{"formula": "a shorted capacitor of polar (Pca21) Hf0.5Zr0.5O2 (001) between Si-ended CoSi2(001) electrodes", "case": "12 cation planes thick, ordered alloy, fluorite-type CoSi2 strained to fit the film, abrupt single-domain model, polarization counted from cubic fluorite, planes counted from the interface that the polarization points away from", "xc": "r2SCAN+rVV10", "remark": "not checked against measurements; the electrode is strained by up to 5.1%", "out-of-plane polar cation-anion offset in cation plane 8 [Å]": 0.29, "out-of-plane polar cation-anion offset in cation plane 9 [Å]": 0.29, "out-of-plane polar cation-anion offset in cation plane 10 [Å]": 0.30, "out-of-plane polar cation-anion offset in cation plane 11 [Å]": 0.28}
{"formula": "W/o-Hf0.5Zr0.5O2/W stack in short circuit ((001)-oriented Pca2_1 film, (110)-oriented metal)", "case": "10 cation planes thick, ordered alloy, bcc W strained to fit the film, abrupt single-domain model, polarization counted from cubic fluorite, planes counted from the interface that the polarization points away from", "xc": "r2SCAN+rVV10", "remark": "not checked against measurements", "out-of-plane polar cation-anion offset in cation plane 8 [Å]": 0.31, "out-of-plane polar cation-anion offset in cation plane 9 [Å]": 0.31}
{"formula": "short-circuited Al(111)/wurtzite Al0.67Sc0.33N(0001)/Al(111) capacitor", "case": "8 cation planes thick, ordered alloy with zigzag chains of the rarer cation, fcc Al strained to fit the film, abrupt single-domain model, with 1/3 N removed for each outermost cation at its top interface, polarized away from the top interface, planes counted from the interface that the polarization points away from", "xc": "r2SCAN+rVV10", "remark": "not checked against measurements", "out-of-plane polar cation-anion offset in cation plane 8 [Å]": 0.55}